CaSnO3 in No. 62, calcium-site vacancy / r²SCAN with HSE06 band edges (remark: further charges may be stable) / zero-phonon line for electron capture in charge state -1: 2.45 eV / Franck–Condon relaxation energy on electron trapping by the -1 charge state: 1.05 eV / average vibrational quantum for electron capture by a centre of charge -1: 51 meV / lower bound on the HR factor for electron capture at charge -1: 20.7 / classical nonradiative multiphonon (NMP) barrier for electron capture in charge state -1: 0.46 eV / emission peak energy for radiative electron capture in charge state -1: 1.40 eV